First-principles data

When Fm-3m Li₂Se(110) on a Pnma CaZrO₃(010) substrate is calculated with r²SCAN+rVV10, the ideal work of separation (W_sep) is 1.00 J m⁻², the shortest interfacial contact distance is 1.87 Å and the interface dipole potential is 0.94 eV.
When Fm-3m Th(110) on a P3₁12 V₆C₅(0001) substrate is calculated with r²SCAN+rVV10, the ideal work of separation (W_sep) is 3.43 J m⁻², the shortest interfacial contact distance is 2.52 Å and the Φ(film) − Φ(substrate) is -2.34 eV.
When P6₃/mmc Tm(10-11) on an I4/mmm Ca₄Bi₂O(001) substrate is calculated with r²SCAN+rVV10 (remark: this method failed a lab check: work of separation), the ideal work of separation (W_sep) is 1.16 J m⁻².
When Fm-3m CaS(100) on a Fm-3m CaTe(100) substrate is calculated with r²SCAN+rVV10, the ideal work of separation (W_sep) is 0.36 J m⁻², the shortest interfacial contact distance is 2.94 Å and the interface dipole potential is -0.19 eV.